Calculated properties

According to HSE06 ΔSCF, a Si atom (bonded to 1 H at 1.47 Å, 2 O at 1.62 to 1.76 Å and 1 Si at 2.31 Å; bonded to the added H; 0.2 Å into the Si0.75Ge0.25 from the interface) at interstitial H (charge +1; 0.4 Å into the amorphous SiO2 from the interface) in a stack of SiO2 on Si0.75Ge0.25(001) strained to Si (remark: atoms' shifts narrowly missed their lab check; one small model of the interface; the alloy is an ordered stand-in; includes a wider rearrangement of the stack; the frozen core made Si's shifts 12% too large in test molecules) has a Si 2p XPS chemical shift relative to the average binding energy inside defect-free Si₀.₇₅Ge₀.₂₅ of 2.81 eV.
At the r2SCAN ΔSCF on HSE06 geometries level, a Si atom (bonded to 3 O at 1.61 to 1.62 Å and 1 Si at 2.35 Å; bonded to the added O; 0.1 Å into the Si from the Si/SiO2 interface at the channel's upper face) at interstitial O (charge 0; 1.4 Å into the amorphous SiO2 from the Si/SiO2 interface at the channel's upper face) in a stack of HfO2/SiO2 on Si(001) (remark: atoms' shifts narrowly missed their lab check; one small model of the interface; atoms move off their sites; the frozen core made Si's shifts 12% too large in test molecules) shows a ΔE_B(Si 2p) referenced to the mean E_B inside the Si without the defect of 2.51 eV.
At the PBEsol ΔSCF on r2SCAN geometries level, S on C's site next to interstitial N in 4H-SiC in P63mc (4H polytype, charge -1, on the C site with 4 Si at 1.88 to 1.90 Å, atom: Si with 1 N at 1.76 Å, 3 C at 1.89 to 1.96 Å and 1 S at 2.27 Å, 1.8 Å from the defect) (remark: such values missed their lab check; the frozen core may make Si's shifts 10 to 20% too large) shows a Si 2p BE shift referenced to the same crystallographic site in the pristine host of -0.38 eV and a Si 2p BE shift referenced to the mean over Si sites in the pristine host of -0.40 eV.
At the HSE06 ΔSCF level, a Si atom (bonded to 3 C at 1.87 to 1.90 Å and 1 S at 2.27 Å; bonded to the added S; 0.8 Å into the 4H-SiC from the interface at the Si face (0001) of 4H-SiC) at a Si dangling bond (backed by three C) with added SH (charge 0; 0.8 Å into the amorphous SiO2 from the interface at the Si face (0001) of 4H-SiC) in a stack of SiO₂ on the {0001} faces of 4H-SiC (remark: atoms' shifts narrowly missed their lab check; one small model of the interface; the frozen core made Si's shifts 12% too large in test molecules) shows a Si 2p core-level shift relative to the mean binding energy inside defect-free 4H-SiC of 0.72 eV.
At the r2SCAN ΔSCF on HSE06 geometries level, a Si atom (bonded to 4 O at 1.53 to 1.68 Å; 1.5 Å from the defect's centre; 4.0 Å into the amorphous SiO2 from the interface) at an O dangling bond (backed by one Si) (charge -1; 5.4 Å into the amorphous SiO2 from the interface) in a stack of SiO₂/Si(001) under 1.5% biaxial compressive strain (remark: atoms' shifts narrowly missed their lab check; one small model of the interface; the frozen core made Si's shifts 12% too large in test molecules; includes this model's interface dipole) shows a ΔE_B(Si 2p) referenced to the mean E_B inside the Si without the defect of 1.16 eV.
At the HSE06 ΔSCF on r2SCAN geometries level, the Si_In–V_Ga complex in CuAu-type GaInAs₂ (In and Ga in alternate (001) planes (the real alloy is mostly random), charge -2, atom: Si with 4 As at 2.36 to 2.44 Å, part of the defect) (remark: such values missed their lab check; one k-point can split like atoms by about 0.3 eV; the frozen core may make Si's shifts 10 to 20% too large) shows a ΔE_B(Si 2p) relative to Si_Ga (q = +1) of -0.91 eV.
According to r2SCAN ΔSCF on HSE06 geometries, a Si atom (bonded to 3 N at 1.77 to 1.85 Å; 0.0 Å from the defect's centre; 5.2 Å into the amorphous Si3N4 from the interface at the N face (000-1) of GaN) at a Si dangling bond (backed by three N) (charge -1; 5.2 Å into the amorphous Si3N4 from the interface at the N face (000-1) of GaN) in a stack of Si₃N₄/GaN system (polar GaN orientations) (remark: atoms' shifts narrowly missed their lab check; one small model of the interface; the frozen core made Si's shifts 12% too large in test molecules) has a Si 2p core-electron binding energy shift (ΔCEBE), zeroed at the interior average of the amorphous Si₃N₄ film without the defect of -2.54 eV.
According to HSE06 ΔSCF, a Si atom (bonded to 1 O at 1.64 Å, 1 S at 2.03 Å and 2 Ge at 2.43 to 2.44 Å; bonded to the added S; at the Si0.75Ge0.25/SiO2 interface at the channel's lower face) at a Si dangling bond (backed by two Ge and one O) with added S (charge -1; 0.9 Å into the amorphous SiO2 from the Si0.75Ge0.25/SiO2 interface at the channel's lower face) in a stack of HfO2/SiO2 on Si0.75Ge0.25(001) strained to Si (remark: atoms' shifts narrowly missed their lab check; one small model of the interface; the alloy is an ordered stand-in; the frozen core made Si's shifts 12% too large in test molecules) has a ΔE_B(Si 2p) relative to the same atom in the defect-free system of -0.35 eV.
At the r2SCAN ΔSCF on HSE06 geometries level, a Si atom (bonded to 4 Si at 2.36 to 2.51 Å; 4.2 Å from the defect's centre; 8.1 Å into the Si from the other interface) at interstitial H (charge -1; 8.1 Å into the Si from the interface) in a stack of Si₃N₄-covered Si(001) (remark: atoms' shifts narrowly missed their lab check; one small model of the interface; the frozen core made Si's shifts 12% too large in test molecules) shows a ΔE_B(Si 2p) referenced to the mean E_B inside the Si without the defect of -0.72 eV.
According to PBEsol ΔSCF on HSE06 geometries, a Si atom (bonded to 1 H at 1.65 Å, 2 Si at 2.33 Å and 2 Ge at 2.37 to 2.57 Å; bonded to the added H; 1.0 Å into the Si from the interface) at interstitial H (charge -1; 1.9 Å into the Si from the interface) in a stack of pseudomorphic Ge on Si(001) (remark: atoms' shifts narrowly missed their lab check; one small model of the interface; the frozen core made Si's shifts 12% too large in test molecules) has a ΔE_B(Si 2p) referenced to the mean E_B inside the Si without the defect of -0.35 eV, an initial-state component of the Si 2p binding-energy shift, referenced to the average peak position inside the pristine silicon of -0.32 eV and a Si 2p final-state shift, referenced to the mean peak position in the interior of the pristine Si of -0.03 eV.
According to PBEsol ΔSCF on HSE06 geometries, a Si atom (bonded to 3 O at 1.61 to 1.65 Å and 1 Si at 2.43 Å; 1.3 Å from the defect's centre; 5.3 Å into the amorphous SiO2 from the other interface) at an O vacancy (charge 0; 5.2 Å into the amorphous SiO2 from the interface) in a stack of Si₃N₄ with an overlayer of SiO₂ (remark: atoms' shifts narrowly missed their lab check; one small model of the interface; the frozen core made Si's shifts 12% too large in test molecules; includes this model's interface dipole) has a Si 2p core-electron binding energy shift (ΔCEBE), zeroed at the interior average of the amorphous Si₃N₄ film without the defect of 0.87 eV, a ΔE_init(Si 2p) relative to the mean binding energy inside defect-free a-Si₃N₄ of 0.29 eV and a core-hole screening part of the silicon 2p XPS peak shift from the mean position inside the defect-free amorphous Si₃N₄ layer of 0.58 eV.
According to PBEsol ΔSCF on HSE06 geometries, a Si atom (bonded to 3 O at 1.61 to 1.65 Å and 1 Si at 2.38 Å; 1.4 Å from the defect's centre; 5.1 Å into the amorphous SiO2 from the interface) at an O vacancy (charge 0; 5.7 Å into the amorphous SiO2 from the interface) in a stack of o-Hf₀.₅Zr₀.₅O₂(100) on a-SiO₂ (remark: atoms' shifts narrowly missed their lab check; one small model of the interface; the alloy is an ordered stand-in; the frozen core made Si's shifts 12% too large in test molecules) has a Si 2p core-electron binding energy shift (ΔCEBE), zeroed at the interior average of the amorphous SiO₂ film without the defect of -0.83 eV, a ΔE_init(Si 2p) relative to the mean binding energy inside defect-free a-SiO₂ of -0.35 eV and a core-hole screening part of the silicon 2p XPS peak shift from the mean position inside the defect-free amorphous SiO₂ layer of -0.48 eV.